DFT results

[PBEsol] ordered Sn2.5Ge0.5C2 (R3m): mean atomic volume = 18.1 Å^3/atom